Relaxed structures from a DFT study of CH3CH2OH adsorbed on Mo(110) precovered with 10.7 O per nm²

They can include metastable forms and reference structures, such as a clean host or a free molecule. Learned potentials proposed many of the starting structures, and made any amorphous part.

A slab (C2H6Mo64O13), relaxed in rev-vdW-DF2 with the first 32 atoms held:
85
Lattice="10.9074 0 0 -3.6358 10.2836 0 0 0 25" pbc="T T F"
Mo 0 0 6
Mo 2.727 0 6
Mo 5.454 0 6
Mo 8.181 0 6
Mo -0.909 2.571 6
Mo 1.818 2.571 6
Mo 4.545 2.571 6
Mo 7.272 2.571 6
Mo -1.818 5.142 6
Mo 0.909 5.142 6
Mo 3.636 5.142 6
Mo 6.363 5.142 6
Mo -2.727 7.713 6
Mo 0 7.713 6
Mo 2.727 7.713 6
Mo 5.454 7.713 6
Mo 0.909 1.285 8.226
Mo 3.636 1.285 8.226
Mo 6.363 1.285 8.226
Mo 9.089 1.285 8.226
Mo 0 3.856 8.226
Mo 2.727 3.856 8.226
Mo 5.454 3.856 8.226
Mo 8.181 3.856 8.226
Mo -0.909 6.427 8.226
Mo 1.818 6.427 8.226
Mo 4.545 6.427 8.226
Mo 7.272 6.427 8.226
Mo -1.818 8.998 8.226
Mo 0.909 8.998 8.226
Mo 3.636 8.998 8.226
Mo 6.363 8.998 8.226
Mo 2.734 0.022 10.442
Mo -0.899 2.571 10.445
Mo 7.289 2.512 10.467
Mo 1.813 2.579 10.462
Mo 4.547 2.564 10.473
Mo -1.782 5.123 10.455
Mo 3.634 5.125 10.502
Mo 6.398 5.081 10.483
Mo 0.901 5.181 10.452
Mo 5.502 7.647 10.493
Mo -2.671 7.671 10.454
Mo -0.002 7.736 10.457
Mo 2.739 7.697 10.482
Mo 4.576 10.219 10.463
Mo -3.592 10.267 10.491
Mo 1.823 10.275 10.465
Mo 0.856 1.458 12.639
Mo -0.006 4.019 12.629
Mo 0.998 9.106 12.633
Mo 9.137 0.913 12.684
Mo 6.443 1.163 12.725
Mo 3.657 1.398 12.718
Mo 8.264 3.469 12.702
Mo 2.744 3.977 12.686
Mo 7.421 6.013 12.689
Mo 4.676 6.326 12.75
Mo 1.818 6.498 12.739
Mo -0.882 6.686 12.723
Mo 6.557 8.708 12.654
Mo 3.752 8.869 12.735
Mo -1.696 9.206 12.708
Mo 5.546 3.73 12.751
O -0.763 2.402 13.692
O -1.692 5.029 13.668
O -2.704 7.71 13.688
O 7.777 0.202 13.941
O 4.934 0.381 13.902
O 2.146 0.525 13.886
O 4.009 3.019 13.922
O 5.978 5.362 13.949
O 3.156 5.564 13.915
O 5.141 7.978 13.902
O 2.253 8.147 13.91
O 6.857 2.772 13.954
O 0.395 6.576 14.707
H 0.848 7.399 15.015
H 0.553 4.605 15.323
C 0.375 5.582 15.802
H -0.643 5.588 16.216
H 2.443 5.889 16.346
C 1.448 5.908 16.812
H 1.278 6.894 17.27
H 1.424 5.158 17.615

A slab (C2H6Mo64O13), relaxed in rev-vdW-DF2 with the first 32 atoms held:
85
Lattice="10.9074 0 0 -3.6358 10.2836 0 0 0 25" pbc="T T F"
Mo 0 0 6
Mo 2.727 0 6
Mo 5.454 0 6
Mo 8.181 0 6
Mo -0.909 2.571 6
Mo 1.818 2.571 6
Mo 4.545 2.571 6
Mo 7.272 2.571 6
Mo -1.818 5.142 6
Mo 0.909 5.142 6
Mo 3.636 5.142 6
Mo 6.363 5.142 6
Mo -2.727 7.713 6
Mo 0 7.713 6
Mo 2.727 7.713 6
Mo 5.454 7.713 6
Mo 0.909 1.285 8.226
Mo 3.636 1.285 8.226
Mo 6.363 1.285 8.226
Mo 9.089 1.285 8.226
Mo 0 3.856 8.226
Mo 2.727 3.856 8.226
Mo 5.454 3.856 8.226
Mo 8.181 3.856 8.226
Mo -0.909 6.427 8.226
Mo 1.818 6.427 8.226
Mo 4.545 6.427 8.226
Mo 7.272 6.427 8.226
Mo -1.818 8.998 8.226
Mo 0.909 8.998 8.226
Mo 3.636 8.998 8.226
Mo 6.363 8.998 8.226
Mo -2.727 7.713 10.433
Mo 0.009 7.711 10.432
Mo 2.749 7.696 10.427
Mo -0.866 2.554 10.486
Mo 1.844 2.552 10.477
Mo 4.554 2.566 10.471
Mo 7.31 2.552 10.486
Mo -1.8 5.14 10.488
Mo 0.928 5.143 10.475
Mo 3.645 5.135 10.457
Mo 6.373 5.138 10.476
Mo 5.44 7.706 10.452
Mo -3.619 10.239 10.464
Mo -0.896 10.26 10.503
Mo 1.813 10.26 10.474
Mo 4.571 10.254 10.485
Mo 6.471 1.32 12.627
Mo 1.737 6.369 12.627
Mo 7.24 6.37 12.638
Mo 0.991 8.946 12.629
Mo 1.04 1.307 12.698
Mo 0.075 3.777 12.732
Mo 2.814 3.808 12.704
Mo 8.264 3.77 12.735
Mo 5.534 3.857 12.724
Mo -0.984 6.388 12.657
Mo 4.478 6.408 12.722
Mo 6.435 8.827 12.743
Mo -1.755 8.936 12.677
Mo 3.65 8.996 12.697
Mo 3.888 1.302 12.826
Mo 9.297 1.274 12.751
O 7.822 0.381 13.824
O -0.358 9.948 13.818
O -3.19 9.971 13.818
O 1.417 2.833 13.921
O 4.135 2.901 13.947
O 6.816 2.879 13.907
O 0.348 5.496 13.86
O 3.045 5.502 13.891
O 5.857 5.51 13.885
O 8.54 5.477 13.868
O 4.984 8.066 13.9
O 9.578 2.866 13.957
O 2.212 8.921 14.63
H 2.224 9.848 14.957
H 2.537 7.03 15.403
H 0.121 7.575 15.784
C 2.238 8.004 15.807
C 0.885 7.965 16.471
H 3.038 8.38 16.46
H 0.573 8.957 16.829
H 0.935 7.287 17.336

A slab (C2H6Mo64O13), relaxed in rev-vdW-DF2 with the first 32 atoms held:
85
Lattice="10.9074 0 0 -3.6358 10.2836 0 0 0 25" pbc="T T F"
Mo 0 0 6
Mo 2.727 0 6
Mo 5.454 0 6
Mo 8.181 0 6
Mo -0.909 2.571 6
Mo 1.818 2.571 6
Mo 4.545 2.571 6
Mo 7.272 2.571 6
Mo -1.818 5.142 6
Mo 0.909 5.142 6
Mo 3.636 5.142 6
Mo 6.363 5.142 6
Mo -2.727 7.713 6
Mo 0 7.713 6
Mo 2.727 7.713 6
Mo 5.454 7.713 6
Mo 0.909 1.285 8.226
Mo 3.636 1.285 8.226
Mo 6.363 1.285 8.226
Mo 9.089 1.285 8.226
Mo 0 3.856 8.226
Mo 2.727 3.856 8.226
Mo 5.454 3.856 8.226
Mo 8.181 3.856 8.226
Mo -0.909 6.427 8.226
Mo 1.818 6.427 8.226
Mo 4.545 6.427 8.226
Mo 7.272 6.427 8.226
Mo -1.818 8.998 8.226
Mo 0.909 8.998 8.226
Mo 3.636 8.998 8.226
Mo 6.363 8.998 8.226
Mo 1.842 2.518 10.418
Mo -0.91 10.279 10.422
Mo 7.256 10.259 10.45
Mo 5.462 0.011 10.457
Mo -0.867 2.545 10.479
Mo 4.531 2.575 10.469
Mo 7.268 2.561 10.482
Mo -1.769 5.115 10.505
Mo 0.963 5.123 10.483
Mo 3.659 5.142 10.471
Mo 6.386 5.137 10.472
Mo -2.697 7.68 10.484
Mo 0.024 7.706 10.501
Mo 2.741 7.705 10.488
Mo 5.453 7.714 10.469
Mo 4.56 10.272 10.457
Mo 3.572 1.287 12.644
Mo 6.352 1.278 12.586
Mo 0.223 3.68 12.606
Mo -1.827 8.911 12.636
Mo 0.856 8.994 12.646
Mo 0.901 0.983 12.686
Mo 9.058 1.254 12.736
Mo 8.323 3.854 12.656
Mo 2.875 4.007 12.676
Mo 1.895 6.396 12.748
Mo 4.686 6.441 12.71
Mo 7.393 6.386 12.737
Mo 6.362 8.905 12.718
Mo 5.668 3.888 12.798
Mo -0.748 6.289 12.819
Mo 3.598 9.023 12.758
O 1.924 2.485 13.665
O 4.976 2.279 13.799
O 9.658 2.926 13.828
O 10.391 0.285 13.915
O 7.587 0.422 13.909
O 8.697 5.416 13.94
O 3.258 5.503 13.935
O 5.992 5.476 13.941
O 7.736 8.034 13.901
O -0.515 8.101 13.902
O 2.173 8.098 13.884
O 4.926 8.071 13.938
O 0.541 6.048 14.691
H 0.357 6.952 15.059
H 1.063 4.148 15.3
C 0.633 5.044 15.769
H -0.397 4.823 16.085
H 2.519 5.798 16.499
C 1.513 5.572 16.876
H 1.084 6.479 17.33
H 1.593 4.81 17.664

A slab (Mo64O12), relaxed in rev-vdW-DF2 with the first 32 atoms held:
76
Lattice="10.9074 0 0 -3.6358 10.2836 0 0 0 25" pbc="T T F"
Mo 0 0 6
Mo 2.727 0 6
Mo 5.454 0 6
Mo 8.181 0 6
Mo -0.909 2.571 6
Mo 1.818 2.571 6
Mo 4.545 2.571 6
Mo 7.272 2.571 6
Mo -1.818 5.142 6
Mo 0.909 5.142 6
Mo 3.636 5.142 6
Mo 6.363 5.142 6
Mo -2.727 7.713 6
Mo 0 7.713 6
Mo 2.727 7.713 6
Mo 5.454 7.713 6
Mo 0.909 1.285 8.226
Mo 3.636 1.285 8.226
Mo 6.363 1.285 8.226
Mo 9.089 1.285 8.226
Mo 0 3.856 8.226
Mo 2.727 3.856 8.226
Mo 5.454 3.856 8.226
Mo 8.181 3.856 8.226
Mo -0.909 6.427 8.226
Mo 1.818 6.427 8.226
Mo 4.545 6.427 8.226
Mo 7.272 6.427 8.226
Mo -1.818 8.998 8.226
Mo 0.909 8.998 8.226
Mo 3.636 8.998 8.226
Mo 6.363 8.998 8.226
Mo -2.727 7.717 10.438
Mo 0.021 7.71 10.431
Mo 2.757 7.684 10.41
Mo -0.873 2.548 10.488
Mo 7.305 2.548 10.495
Mo 1.838 2.559 10.476
Mo 4.546 2.563 10.483
Mo -1.798 5.14 10.486
Mo 0.929 5.141 10.481
Mo 3.643 5.139 10.465
Mo 6.374 5.136 10.478
Mo 5.447 7.703 10.451
Mo -3.619 10.238 10.465
Mo 4.569 10.249 10.487
Mo -0.91 10.276 10.501
Mo 1.806 10.271 10.461
Mo 6.447 1.303 12.645
Mo 7.248 6.38 12.637
Mo 1.007 8.913 12.557
Mo 1.026 1.297 12.698
Mo 9.282 1.273 12.749
Mo 0.072 3.776 12.731
Mo 2.814 3.81 12.704
Mo 8.259 3.773 12.737
Mo 5.534 3.865 12.727
Mo -0.977 6.379 12.655
Mo 1.745 6.404 12.671
Mo 4.472 6.415 12.726
Mo -1.727 8.926 12.668
Mo 3.657 9.023 12.659
Mo 6.453 8.841 12.769
Mo 3.894 1.286 12.883
O 7.813 0.357 13.814
O -0.281 9.886 13.808
O -3.135 9.951 13.819
O 1.418 2.824 13.907
O 4.139 2.905 13.947
O 6.817 2.873 13.899
O 0.354 5.487 13.856
O 3.052 5.502 13.887
O 5.863 5.52 13.878
O 8.542 5.478 13.862
O 4.975 8.08 13.869
O 9.573 2.864 13.951
